compound & symmetry & system & method & remark & result & lab value \\
\hline
ε-Ti2N & - & (100) surface plane, 9.9 Å thick film & PBE & - & mean NN distance 2.055 Å; height difference between the highest and lowest nuclei in the film 8.878 Å; minimum atomic pair distance r_min 1.978 Å & - \\
Sc5AlN6 & P2/m & O(N) center (site 3 of 4), on 1 of 12 sublattice sites & PBE & doubtful: it includes the strain energy of another functional's geometry & ΔE_sub -3.00 eV & - \\
Zn6SeS2Te3 & P31m & Ga(Zn) center (next to 2 S, 1 Se and 1 Te), on 1 of 18 sublattice sites & r2SCAN & doubtful: the moment doesn't fit the electron count, so bands are partly filled on this k-mesh & total magnetic moment per cell 0.750 μ_B; maximum site-projected spin moment 0.172 μ_B & - \\
EuMg2Bi2 & P-3m1 & (0001) surface plane, 15.3 Å thick film & r2SCAN+D4 & - & conduction band minimum below the vacuum level 2.93 eV & - \\
Ga2SeS & P-6m2 & - & PBE0 & - & calculated width of the largest electronic gap close to E_F 2.626 eV; calculated energy separation between the highest filled and lowest empty states 2.626 eV & - \\
HfWN & P31m & O(N) center (site 2 of 2), on 1 of 9 sublattice sites & LDA & - & density of states within about 0.4 eV of the Fermi energy 0.336 states/eV per atom & - \\
monoclinic HfO2 & - & - & PBEsol & - & calculated width of the largest electronic gap close to E_F 3.862 eV; calculated energy separation between the highest filled and lowest empty states 3.862 eV & band gap 6.0 eV (monoclinic, approximate) \\
CoFe & - & (010) film, about 10 Å thick ({110} on the underlying cubic axes), with Ru for the outermost Fe & PW91 & - & density of states within about 0.2 eV of the Fermi energy 1.217 states/eV per atom; spin polarization near the Fermi level -36.79 %; maximum site-projected spin moment 2.593 μ_B & - \\
HfTa2NbC4 & C2/m & (010) surface plane, 7.9 Å thick film & r2SCAN & - & mean NN distance 2.151 Å; height difference between the highest and lowest nuclei in the film 6.370 Å; minimum atomic pair distance r_min 2.071 Å & - \\
GeSi5 & P-1 & Sb(Ge) center, on 1 of 4 sublattice sites & PBE & - & a-axis lattice constant 3.920 Å; lattice parameter b 6.795 Å; length of lattice vector c 10.32 Å; mean distance between the dopant and its 4 nearest neighbours 2.599 Å; volume change per atom 1.552 % & - \\
half-Heusler YPtSb & - & (110) surface plane, 13.9 Å thick film & r2SCAN & - & work function φ 3.58 eV & - \\
Ge2SiC & R3m & (11-20) surface, 5.3 Å film & LDA & - & mean NN distance 1.999 Å; height difference between the highest and lowest nuclei in the film 4.533 Å; minimum atomic pair distance r_min 1.519 Å & - \\
quartz (SiO2) & P3121 & - & HSE06@PBE & - & calculated width of the largest electronic gap close to E_F 7.676 eV; calculated energy separation between the highest filled and lowest empty states 7.676 eV & band gap 9.0 eV (quartz, approximate) \\
Ni & I4/mmm & neutral Ni(i) center, +1.5% biaxial strain in the (001) plane, 27-atom supercell & PBE & - & maximum host-atom displacement Δr_max 0.352 Å & - \\
WSSe & P-3m1 & 2D form, 2-layer slab & PBEsol & - & m_e* 0.55 m0 & - \\
vacancy-ordered double perovskite K2TiCl6 & Fm-3m & - & PET-MAD-S 1.6 (machine-learned potential) & - & enthalpy of formation -2.10 eV/atom & formation enthalpy -1747 kJ/mol \\
PtNiGeSi & P21/m & (010) surface plane, 7.2 Å thick film & PBEsol & doubtful: it includes the strain energy of another functional's geometry & γ_surf 1.65 J/m2 & - \\
SrMg2N2 & P-3m1 & (11-20) surface plane, 3.6 Å thick film & PET-OMAD-S (machine-learned potential) & - & γ_surf 1.27 J/m2 & - \\
cubic SrSi2 & - & (001) surface plane, 6.5 Å thick film & PBEsol & - & γ_surf 0.95 J/m2 & - \\
LaCu2InO4 & C2/m & - & r2SCAN & - & enthalpy of formation -1.85 eV/atom & - \\
Pt2CdSn & P-6m2 & (11-20) surface, 6.2 Å film & r2SCAN & - & work function φ 4.58 eV & - \\
TiMoNH & R3m & - & PET-OMat-S (machine-learned potential) & - & volume 9.3 Å³ per atom & - \\
Al2InGa3Sb6 & P31m & Pb(Ga) center, on 1 of 9 sublattice sites & PBE & doubtful: it includes the strain energy of another functional's geometry & ΔE_sub 0.86 eV & - \\
LaRu3Si2 & P6/mmm & Ga(Si) center, doped with 25% gallium & r2SCAN & - & density of states within about 0.4 eV of the Fermi energy 0.831 states/eV per atom & - \\
wurtzite GaN & P63mc & neutral N(Ga) center, supercell of 36 atoms & PBEsol & - & average outward displacement of the defect's nearest neighbors 0.035 Å; maximum host-atom displacement Δr_max 0.221 Å & - \\
TiMoC2 & R-3m & Cl(C) center, on 1 of 14 sublattice sites & PBEsol & - & ΔE_sub 1.20 eV & - \\
BaSrTe2 & P4/mmm & - & r2SCAN+D3(BJ) & - & static relative permittivity 11.4 & - \\
orthorhombic MgSiN2 & - & (100) surface plane, 13.3 Å thick film & PET-MAD-S 1.6 (machine-learned potential) & - & γ_surf 2.05 J/m2 & - \\
Al2InB3Sb5As & P1 & - & PET-OMat-S (machine-learned potential) & - & enthalpy of formation 0.27 eV/atom & - \\
epsilon-HfH2 & - & (100) surface plane, 6.9 Å thick film & LDA (VWN) & - & density of states within about 0.2 eV of the Fermi energy 0.341 states/eV per atom & - \\
monoclinic InGaO3 & C2/m & (001) surface plane, 17.9 Å thick film & LDA & - & ionization potential (IP) 6.87 eV & - \\
MgScGaO4 & R3m & - & PBEsol & - & enthalpy of formation -2.79 eV/atom & - \\